Calculated properties

At the r2SCAN meta-GGA level, Ba4OF6 (space group P63mc, No. 186) shows a gap slope with pressure of 27.4 meV/GPa, a calculated gap slope with log volume of -1.16 eV, a calculated least direct gap slope with log volume of -1.23 eV and a hydrostatic bulk modulus of 42.1 GPa.

At the r2SCAN+U level, PtCuO2 (space group Pmmm, No. 47) shows a nearest neighbours (Cu–O) of 1.97 Å and a nearest neighbours (Pt–O) of 2.03 Å.

At the r2SCAN meta-GGA level, Al3Ga4Zn4 (space group P-1, No. 2) shows an elastic constant (C24) of 7.9 GPa, an elastic constant (C25) of 1.2 GPa, an elastic constant (C26) of 0.3 GPa, an elastic constant (C34) of 18.2 GPa, an elastic constant (C35) of 0.5 GPa and an elastic constant (C36) of 0.0 GPa.

According to r2SCAN with spin–orbit coupling, Na4MgF6 (space group R-3c) has a valence spin splitting of 0.00 meV, a valence spin splitting coefficient α of 0.00 eV Å, a conduction spin splitting of 0.00 meV and a conduction spin splitting coefficient α of 0.00 eV Å.